| crystal | case | functional | remark | energy of the conduction valley at Γ relative to the band edge (undoped host) [eV] | change on doping in the energy of the conduction valley at Γ relative to the band edge [eV] | energy of the conduction valley at 0.81 of the way from Γ to X relative to the band edge (undoped host) [eV] | change on doping in the energy of the conduction valley at 0.81 of the way from Γ to X relative to the band edge [eV] |
|---|---|---|---|---|---|---|---|
| Ge (Fd-3m) doped with 0.781 at.% substitutional Bi (3.4×10²⁰ cm⁻³) | non-SOC calculation, ordered array of neutral impurities, host at its undoped r2SCAN lattice constants, conduction band edge defined at L | TASK on r2SCAN geometries | not checked against measurements | -0.077 | 0.016 | 0.439 | -0.008 |